We ran r²SCAN on Mg4SiGe (space group P4/mmm) and found that its energy of mixing from Mg2Si and Mg2Ge in the Fm-3m structure is -0.005 meV/atom.

When neutral V_Te (next to 4 Cd) in MgCd4Se3Te2 (space group Cm) (30-atom host supercell) is calculated with PBE0@PBE, the theoretical widest gap near the Fermi level is 2.695 eV and the theoretical gap between filled and empty levels is 2.695 eV.

We ran GGA-PBE on a CdHgSe2(11-20) slab (space group P3m1) (film 6.6 angstroms in thickness) and found that its surface energy is 0.18 J/m².

We ran GGA-PBE on Ga2AsBi (space group R3m) (remark: doubtful: it includes the strain energy of another functional's geometry) and found that its energy of formation is -0.09 eV per atom.

We ran HSEsol on a film with its surfaces parallel to the (010) planes of gold monoselenide (approx. thickness 8 Å, Ag instead of the outermost Au) and found that its ionization potential is 4.97 eV.

We ran DFT-LDA on a LaGa2(10-11) slab (space group P6/mmm) (film 5.7 angstroms in thickness) (remark: doubtful: it includes the strain energy of another functional's geometry) and found that its surface energy is 1.06 J/m².

When Sn_Ga (next to 1 As and 3 P) in Ga3PAsSb (space group P3m1) (substitution level 1/12) is calculated with PET-OMat-S (machine-learned potential), the substitution energy is 0.84 eV.

When KBi2 (space group I4_1/amd) (biaxially strained by +3.6% in the (001) plane) is calculated with LAK (remark: doubtful: it relaxed to a cell whose proportions differ from the given one's by over 8%), the density of states within about 0.4 eV of the Fermi level is 0.535 states/eV per atom.

When a W4Mo3(110) slab (space group I4/mmm) (film 8.9 angstroms in thickness) is calculated with GGA-PBEsol, the surface energy is 3.41 J/m².

When Al_Si (site 1 of 3) in Sn2GeSi5 (space group Cm) (doped with 5% aluminum) is calculated with GGA-PBEsol, the lattice constant a is 8.101 Å, the lattice constant b is 8.143 Å, the lattice constant c is 5.746 Å, the mean distance from the doped site to its 4 nearest neighbours is 2.508 Å and the change in volume per atom is 0.658 %.

When neutral V_Cd in Cd3Zn3TeS2Se3 (space group P31m) (36-atom cell, chemical potentials of the pure elements) is calculated with GGA-PBE, the defect formation energy is 3.03 eV.

We ran SCAN on neutral V_Al in aluminium niobate (space group Cmmm) (biaxial ε∥ = +2% on (001) ≡ {001}_tet, 24 atoms/cell, μi from the pure elements) (remark: doubtful: it includes the strain energy of another functional's geometry) and found that its defect formation energy is 12.64 eV.